{"compound": "cubic LiCa4B3N6", "space_group": "Im-3m", "system": "Ge_B, 1 in every 6 substituted", "method": "PBEsol", "calculated E_LUMO − E_HOMO [eV]": 0.255}